Calculated properties

Compound  Symmetry  Case  Theory  Remark  Result  observed
Ga3 N8 Nb3  Pm  substitutional tin on the gallium site (site 2 of 3), 1/6 substitution  GGA-PBE  -  unit-cell parameter a 8.221 Å; unit cell dimension b 3.352 Å; lattice constant c 8.279 Å; mean distance between the dopant and its 4 nearest neighbours 2.086 Å; change in average atomic volume 1.713 %  -
Al4 Mg1(0 0 1)  C2/m  6.2 Å thin film  GGA-PBEsol  -  average nearest-neighbor distance 2.863 Å; vertical distance between the film's topmost and bottommost nuclei 5.072 Å; min. internuclear distance 2.861 Å  -
Mo1 N2 Ti1  P3m1  substitutional phosphorus on the nitrogen site (site 4 of 4), with 6.25% phosphorus  GGA-PBE  -  unit-cell parameter a 2.910 Å; lattice constant c 11.21 Å; mean distance between the dopant and its 6 nearest neighbours 2.331 Å; change in average atomic volume 3.266 %  -
MgHg4S5  I-4m2  (100) surface, 6.2 Å film  GGA-PBEsol  -  calculated Eg^dir 0.844 eV  -
ordered In0.25Al0.25Ga0.5P(0 1 0)  Cm  9.9 Å thin film  HSE06@PBE  -  ionization potential 5.88 eV  -
In5PAs4  R3m  -  MACE-MPA-0 (machine-learned potential)  -  incompressibility 56 GPa  -
Al1 C2 Sb1 Ti4  P-6m2  substitutional gallium on the aluminum site, 1/4 substitution  GGA-PBEsol  -  substitutional energy -0.25 eV  -
Pt3NiSi4  P21/m  (010) surface, 7.1 Å film  r²SCAN+rVV10  doubtful: it includes the strain energy of another functional's geometry  surface energy σ 1.91 J m-2  -
zinc-blende AlN  -  -  LAK  -  calculated energy band gap 4.37 eV  band gap = 5.34 eV (zinc blende, indirect)
Rh  -  (11-20)-cut slab, around 8 angstroms thick, outermost rhodium swapped out for cobalt  GGA-PBE  -  degree of spin polarisation around EF -24.97 %; largest local spin magnetic moment μ_spin 2.184 μB  -
Cs2 H6 Pt1  Fm-3m  substitutional iron on the platinum site, 1/4 substitution  GGA-PBEsol  -  substitutional energy 3.44 eV  -
Al3 As2 Sb1(11-20)  P3m1  4.2 Å thin film  PET-MAD-S 1.6 (machine-learned potential)  -  surface energy σ 0.59 J m-2  -
Ga3Al2NP4  R3m  -  GGA-PBEsol  -  unit-cell parameter a 3.735 Å; lattice constant c 45.57 Å; density ρ 3.628 g/cm^3; average nearest-neighbor distance 2.221 Å; min. internuclear distance 1.884 Å  -
SiC  R-3m  (11-20) surface, 10.8 Å film  HSE06  doubtful: the step to a band edge, which was taken from another method's bands, may not hold here  calculated Eg^dir 0.177 eV  bulk SiC (3C, F-43m): smallest direct gap = 5.8 eV (X5v-X1c critical point transition, assigned with band calculation, reflectivity)
ZnS  I-4m2  P substituting for S, under -1% of biaxial strain in the (001) plane, 6.25% P  GGA-PBEsol  -  unit-cell parameter a 3.751 Å; lattice constant c 5.424 Å; mean distance between the dopant and its 4 nearest neighbours 2.281 Å; change in average atomic volume 0.013 %  -
VSSe  -  sheet  GGA-PBE  doubtful  E_vac − EF 5.45 eV  -
BaSi2  P6/mmm  (11-20) surface, 8.2 Å film  r²SCAN+SOC  -  E_vac − EF 3.15 eV  -
double perovskite Cs2AgInF6  Fm-3m  O substituting for F, 8.33% O  r²SCAN  -  average nearest-neighbor distance at the doped site 2.048 Å; change in average atomic volume -3.033 %  -
In3TeSeS  P3m1  -  GGA-PBEsol  -  formation energy -0.37 eV atom⁻¹  -
CrB-type TaB(0 0 1)  -  7.9 Å thin film  GGA-PBEsol  -  calculated energy band gap 0.00 eV  bulk TaB (Cmcm): band gap = 0 eV (a metal, no gap)
ordered Sn0.125Si0.375Ge0.5  Cm  -  LDA  -  calculated HOMO-LUMO energy gap ΔEHL 0.155 eV  -
GaP  I-4m2  neutral Ga vacancy, under +1.2% of biaxial strain in the (001) plane, 32-atom cell  GGA-PBE  -  average displacement of first-nearest-neighbor atoms away from the defect site -0.066 Å; maximum host-atom displacement Δr_max 0.069 Å  -
Ag1 Cu1(0 0 1)  P4/nmm  7.2 Å thin film  LDA  -  density of states within about 0.2 eV of the Fermi energy 0.299 states/eV per atom  -
Ga1 Se1 Te1 Tl1  R3m  two-dimensional (2D) nanosheet, 1L  PBE+D3(BJ)  -  cleavage energy Ecl 0.32 J m-2  -
Al1 Ga1 O3  Cm  -  LDA  -  V/N 9.8 Å3/atom  -
Br2 Li4 S2 Sr1  P4/mmm  substitutional silver on the lithium site, 1/16 substitution  GGA-PBE  -  unit-cell parameter a 4.457 Å; lattice constant c 10.93 Å; mean distance between the dopant and its 2 nearest neighbours 2.371 Å; change in average atomic volume 0.972 %  -
Al5 Ga1 In3 N9  P3  long dopant–dopant distance  HSE06@PBE  -  calculated largest energy gap near the Fermi level 1.600 eV; calculated HOMO-LUMO energy gap ΔEHL 1.600 eV  -
Ni3 Pt1 Si4  Pm  substitutional cobalt on the nickel site (site 2 of 3), (010) biaxial strain ε∥ = -1.2% (ordered-cell indexing), 16.7% Co  RPBE  -  density of states within about 0.4 eV of the Fermi energy 0.288 states/eV per atom  -
ordered PbS0.5Se0.5  Pmn21  -  GGA-PBEsol  -  incompressibility 53 GPa  -
ordered SnS1.5Se0.5  P3m1  neutral sulfur vacancy (site 2 of 6), 36-atom host supercell  PBE+D3(BJ)  -  average displacement of first-nearest-neighbor atoms away from the defect site 0.052 Å; maximum host-atom displacement Δr_max 0.672 Å  -
Au3 Cu1(1 1 1)  Pm-3m  6.9 Å thin film  GGA-PBEsol  -  E_vac − EF 5.24 eV  -
Bi1 Ge4 Sb3 Se10  Pm  -  TPSS  doubtful: it includes the strain energy of another functional's geometry  mixing enthalpy with respect to Cm Ge2Sb2Se5 and Cm Ge2Bi2Se5 1.561 meV atom⁻¹  -